Calculated properties

compound	symmetry	functional	remark	result	measured
tetragonal Mg₂KCs₂F₇	No. 139	r²SCAN	-	formation energy -3.43 eV/atom	-
trigonal Nb₂CuS₄	No. 156	r2SCAN+rVV10	-	maximum local magnetic moment 0.08 Bohr magnetons; μ_0M_s 0.01 T; abs((N_↑ − N_↓)/(N_↑ + N_↓)) at EF 14 %	-
hexagonal TaInS₂	No. 187	r2SCAN, at 300 K with vibrations	-	phonon-corrected volume V at room temperature from the r2SCAN meta-GGA 21.25 Å3/atom	-
trigonal MnCaSe₂	No. 156	r²SCAN	-	density 4.01 g cm⁻³; formation energy with respect to competing phases 119 meV/atom; E_coh 4.11 eV/atom	-
cubic InNi₃	No. 221	the RPA on formation and cohesion (on r2SCAN's orbitals)	-	RPA cohesive energy 3.89 eV/atom	-
rhombohedral SnCaF₆	No. 148	r2SCAN+rVV10	-	formation energy -3.35 eV/atom	-
rhombohedral In₃ScS₆	No. 146	AMSET (on r2SCAN's bands)	-	electron mobility μn in the solar cell 55.4 cm2/V·s; hole mobility in the cell 13.3 cm2/V·s	-
orthorhombic CrYB₄	No. 55	r2SCAN+rVV10	-	density 5.21 g cm⁻³; formation energy with respect to competing phases -114 meV/atom; E_coh 6.27 eV/atom; DOS(EF) 0.04 per eV per atom	density = 5.14 g/cm³ (CrYB4 type)
orthorhombic WSm₂N₄ (111)	No. 70	r²SCAN	4f levels left out	ionization potential 2.85 eV	-
orthorhombic Ni₂PrCaO₆	No. 31	r²SCAN	-	average volume per atom 10.6 Å3/atom	-
Mg2Zn3Sn6	Cmcm	r²SCAN	-	formation energy 0.09 eV/atom	-
Li2PbSiO4	I-42m	AFQMC on cohesion (against r2SCAN)	-	change in cohesive energy on going from DFT to auxiliary-field QMC 0.08 eV/atom	-